| crystal | system | theory | remark | isotropic hyperfine coupling constant of ¹⁷⁷Hf [MHz] | ¹⁷⁷Hf anisotropic hyperfine parameter b (A∥ = a + 2b) [MHz] |
|---|---|---|---|---|---|
| monoclinic HfO₂ | Pd_Hf defect, charge -1, spin 1/2, about C1 symmetry, nucleus: Hf with 7 O at 1.99 to 2.30 Å, 3.92 Å from the atom with the most spin | PBEsol on HSE06 geometries | hardly checked against measurements for such a metal; the isotropic part lacks core polarization | 9.77 | 1.29 |